{"formula": "glassy Co65B20Si15", "xc": "r2SCAN meta-GGA", "remark": "a learned potential made the glass", "harmonic lattice specific heat C_V at 100 K [kJ/(kg K)]": 0.220, "harmonic lattice specific heat C_V at 150 K [kJ/(kg K)]": 0.327, "harmonic lattice specific heat C_V at 200 K [kJ/(kg K)]": 0.396, "harmonic lattice specific heat C_V at 250 K [kJ/(kg K)]": 0.440, "harmonic lattice specific heat C_V at 300 K [kJ/(kg K)]": 0.470, "harmonic lattice specific heat C_V at 400 K [kJ/(kg K)]": 0.504}